Calculations on Pt2SSeTe2 (Cm) with r²SCAN+rVV10 yield a DOS within ~0.4 eV of E_F of 0.291 states/eV per atom.
With DFT (PBEsol), we obtain for intermetallic Ni3AgAu2In6 (R-3) (+4.5% biaxial strain parallel to (0001), zero out-of-plane strain) a DOS within ~0.4 eV of E_F of 0.493 states/eV per atom, a strain energy per atom of 44.02 meV/atom and a ⟨σ_∥⟩ (tension positive) of 7.161 GPa.
Calculations on intermetallic MnAu4 (C2/m) with r2SCAN meta-GGA (remark: not the ground state) yield a DOS within ~0.4 eV of E_F of 0.319 states/eV per atom, a highest phonon frequency at q = 0 for the cell used in the calculation of 163.1 1/cm and a maximum local spin moment of 4.403 μB. Measurements on MnAu4 (I4/m) find an ordered moment of 4.15 μB (for Mn).
Calculations on AlB2-type manganese diboride (ε_[1-100] = -0.75%, uniaxial) with EV93 yield a DOS within ~0.4 eV of E_F of 0.217 states/eV per atom and a maximum local spin moment of 2.627 μB. Experiment gives unstrained MnB2 (P6/mmm) an ordered moment of 2.6 μB (for Mn, 77 K).
Calculations on Cu3S4Sb (P-43m) with WC yield a DOS within ~0.4 eV of E_F of 0.384 states/eV per atom.
With vdW-DF2, we obtain for C2SiV3 (P6_3/mmc) (keeping the Ti3C2Si lattice) a DOS within ~0.4 eV of E_F of 0.966 states/eV per atom.
With r²SCAN+rVV10, we obtain for NbCo5 (Cmmm) a DOS within ~0.4 eV of E_F of 0.764 states/eV per atom, a spin polarization ratio near the Fermi energy of -49.90 % and a maximum local spin moment of 1.756 μB.
Calculations on Fe2As (P4/nmm) with r²SCAN+rVV10 yield a DOS within ~0.4 eV of E_F of 0.569 states/eV per atom, a spin polarization ratio near the Fermi energy of -35.92 % and a maximum local spin moment of 2.959 μB. As measured, it has an ordered moment of 1.28 μB (for Fe, 290 K, Fe I site).
Calculations on Mg2Zn2SnWO8 (C2/m) with DFT (PBEsol) yield a DOS within ~0.4 eV of E_F of 0.286 states/eV per atom.
With r2SCAN meta-GGA, we obtain for Ru2N (ruthenium nitride) (Pnnm) (keeping the Ru2C lattice) a DOS within ~0.4 eV of E_F of 0.847 states/eV per atom and a highest phonon frequency at q = 0 for the cell used in the calculation of 624.0 1/cm.
Calculations on LaO12Si2Y4 (C2/m) with r2SCAN meta-GGA yield a DOS within ~0.4 eV of E_F of 0.571 states/eV per atom and a highest phonon frequency at q = 0 for the cell used in the calculation of 730.9 1/cm.
With HSE06+D3(BJ), we obtain for Hf4S6Se4V (P3m1) (keeping the Hf4ZrS6Se4 lattice) a DOS within ~0.4 eV of E_F of 0.114 states/eV per atom, a spin polarization ratio near the Fermi energy of 73.53 % and a maximum local spin moment of 1.732 μB.
With r²SCAN+SOC, we obtain for intermetallic ZrTi2CdIn2 (I4/mmm) a DOS within ~0.4 eV of E_F of 0.823 states/eV per atom.
With rVV10, we obtain for Sn2Se2S (Pm) a DOS within ~0.4 eV of E_F of 0.465 states/eV per atom, a highest phonon frequency at q = 0 for the cell used in the calculation of 231.6 1/cm and an E_mix (ref. Sn2Se3 and Sn2S3, both R-3m) of 3.823 meV/atom.
With r²SCAN+SOC, we obtain for intermetallic Hf2Pt2ZnHg (P-1) a DOS within ~0.4 eV of E_F of 0.363 states/eV per atom.
With vdW-DF-cx, we obtain for Mo6AlGe (molybdenum aluminum germanide) (Pm-3) a DOS within ~0.4 eV of E_F of 0.464 states/eV per atom and an E_mix (ref. Mo3Ge and Mo3Al, both Pm-3n) of -11.15 meV/atom.
With HSE06 hybrid DFT, we obtain for L12 TiPd3 (Pm-3m) a DOS within ~0.4 eV of E_F of 0.545 states/eV per atom.
Calculations on Nb3WS8 (niobium tungsten sulfide) (R3m) with r2SCAN meta-GGA yield a DOS within ~0.4 eV of E_F of 0.528 states/eV per atom.
With r²SCAN+D4+SOC, we obtain for Ga6NPSb4 (C222) a DOS within ~0.4 eV of E_F of 0.143 states/eV per atom.
Calculations on Mg3CdGe8 (R-3m) with HSE06 hybrid DFT yield a DOS within ~0.4 eV of E_F of 0.199 states/eV per atom.
With r²SCAN+SOC, we obtain for Ca3Y2ScPt6 (C2) a DOS within ~0.4 eV of E_F of 0.465 states/eV per atom and an E_mix (ref. CaYPt2 and CaScPt2, both Amm2) of 3.701 meV/atom.
Calculations on Ag2AuCa3Pt3Sr3 (C2) with r2SCAN meta-GGA yield a DOS within ~0.4 eV of E_F of 0.383 states/eV per atom.
With DFT (PBEsol), we obtain for La6P4SeTe (C2/m) (remark: doubtful: it relaxed to a cell whose proportions differ from the given one's by over 8%) a DOS within ~0.4 eV of E_F of 0.341 states/eV per atom, an arithmetic mean of the Voigt and Reuss shear moduli of 43.04 GPa, a VRH-averaged elastic modulus E of 108.5 GPa, a highest phonon frequency at q = 0 for the cell used in the calculation of 258.8 1/cm, an E_mix (ref. La3P2Te and La3P2Se, both Immm) of 1.925 meV/atom and a ν_VRH of 0.261.
With DFT (PBEsol), we obtain for Y2BC3 (Imm2) a DOS within ~0.4 eV of E_F of 0.250 states/eV per atom and a highest phonon frequency at q = 0 for the cell used in the calculation of 872.2 1/cm.